Calculated properties

[LDA on r²SCAN+rVV10 geometries] (0001)-oriented wurtzite Al0.67Sc0.33N between shorted (111)-oriented platinum electrodes, 8 cation planes thick, ordered alloy with zigzag chains of the rarer cation, fcc Pt strained to fit the film, abrupt single-domain model, with 1/3 N removed for each outermost cation at its top interface, polarized toward the top interface (remark: not checked against measurements; includes any change in the interface's reconstruction): energy change from the stoichiometric interface (relative to N2 at 0 K, uncorrected) = 2.17 eV per N removed
[PBEsol on r²SCAN+rVV10 geometries] (0001)-oriented wurtzite Al0.67Sc0.33N between shorted (111)-oriented aluminum electrodes, 8 cation planes thick, ordered alloy with zigzag chains of the rarer cation, fcc Al strained to fit the film, abrupt single-domain model, with 1/3 N removed for each outermost cation at its top interface, polarized away from the top interface (remark: not checked against measurements; an electrode reconstructed in the reference capacitor; includes any change in the interface's reconstruction): energy change from the stoichiometric interface (relative to N2 at 0 K, uncorrected) = 3.18 eV per N removed
[RPBE on r²SCAN+rVV10 geometries] short-circuited TiN(111)/Al0.67Sc0.33N(0001)/TiN(111) capacitor with a wurtzite film and Ti-terminated electrodes, 8 cation planes thick, ordered alloy with zigzag chains of the rarer cation, rock-salt TiN strained to fit the film, abrupt single-domain model, with 1/3 N removed for each outermost cation at its top interface, polarized away from the top interface (remark: not checked against measurements; the electrode is strained by up to 5.6%; includes any change in the interface's reconstruction): energy change from the stoichiometric interface (relative to N2 at 0 K, uncorrected) = 2.44 eV per N removed